- trigonal Cu₂SrBaSi₂(112̄0) surface (space group P3̄m1, trigonal), 4.1 Å thick layer: HSE06 hybrid DFT density of states within about 0.2 eV of the Fermi level 0.538 states/eV per atom
- tetragonal InCa₄Sb (space group P4/mmm, tetragonal): r2SCAN meta-GGA density of states within about 0.2 eV of the Fermi level 0.261 states/eV per atom
- Ru2CuAl3 (space group P4/mmm), (101) surface, 11.4 Å film: HSE06 hybrid DFT density of states within about 0.2 eV of the Fermi level 0.277 states/eV per atom
- La4RuAu (space group C2/c), (100) surface, 8.3 Å film: r2SCAN meta-GGA density of states within about 0.2 eV of the Fermi level 1.166 states/eV per atom
- tetragonal CuAg₉ (space group P4/mmm, tetragonal): PBEsol+D3(BJ) density of states within about 0.2 eV of the Fermi level 0.279 states/eV per atom
- TaRh (space group P4/mmm): MVS density of states within about 0.2 eV of the Fermi level 0.725 states/eV per atom, mean Fermi velocity 6.367 10⁵ m/s
- tetragonal Co₂PdGe₂(100) surface (space group P4/mbm, tetragonal), 10.2 Å thick layer: DFT-LDA density of states within about 0.2 eV of the Fermi level 0.803 states/eV per atom, spin polarisation near the Fermi level -20.27 %, largest spin moment on one atom 1.222 μB
- rhombohedral SnScO₂(112̄0) surface (space group R3̄m, rhombohedral), 8.0 Å thick layer: HSE06 hybrid DFT density of states within about 0.2 eV of the Fermi level 0.054 states/eV per atom
- hexagonal RhYMg(101̄0) surface (space group P6̄2m, hexagonal), 18.8 Å thick layer: r2SCAN meta-GGA density of states within about 0.2 eV of the Fermi level 0.492 states/eV per atom
- Zr3NbC2N2 (space group P-6m2), (11-20) surface, 6.3 Å film: r2SCAN meta-GGA density of states within about 0.2 eV of the Fermi level 0.554 states/eV per atom
- tetragonal Pt₇MnSi₂(100) surface (space group I4/mmm, tetragonal), 7.9 Å thick layer: HSE12s (remark: not the ground state) density of states within about 0.2 eV of the Fermi level 0.406 states/eV per atom, spin polarisation near the Fermi level -17.15 %, largest spin moment on one atom 4.630 μB
- TiVMoCo (space group P4mm): r2SCAN meta-GGA density of states within about 0.2 eV of the Fermi level 0.860 states/eV per atom, mean Fermi velocity 2.213 10⁵ m/s
- ZrCuGeAs (space group P4/nmm), (100) surface, 5.5 Å film: DFT-LDA density of states within about 0.2 eV of the Fermi level 0.746 states/eV per atom
- hexagonal IrLaGe(112̄0) surface (space group P6₃/mmc, hexagonal), 4.3 Å thick layer: DFT (PBEsol) (remark: doubtful) density of states within about 0.2 eV of the Fermi level 0.522 states/eV per atom
- orthorhombic Pt₂YSi(100) surface (space group Pnma, orthorhombic), 7.3 Å thick layer: DFT (PBEsol) density of states within about 0.2 eV of the Fermi level 0.729 states/eV per atom
- tetragonal NiBa₂O₄(001) surface (space group I4/mmm, tetragonal), 19.3 Å thick layer: OFR2 density of states within about 0.2 eV of the Fermi level 1.021 states/eV per atom